Calculations on PbCdF<sub>4</sub> (space group P4/mmm) with r2SCAN meta-GGA yield a formation energy from the elements of -2.5 eV atom⁻¹.